Computed values

[rev-vdW-DF2] CH3Cl on Al/Ru-terminated RuAl(110): smallest bond length between Cl of the adsorbate and Ru of the surface = 2.49 Å, d_max(C-H) within the adsorbate = 1.10 Å, carbon–chlorine bond length in the adsorbate = 1.82 Å